Mo interstitial inside the layer of free-standing monolayer 2H-WSe$_2$; HSE06 hybrid DFT (remark: the same atoms are lower as another defect; not checked against measurements); defect formation energy in the neutral charge state, with the Mo chemical potential set by bcc Mo: 5.13 eV
single Te atom adsorbed on a suspended 2H-WS$_2$ monolayer; r2SCAN+rVV10 (remark: not checked against measurements); neutral defect formation energy relative to bulk Te: 1.62 eV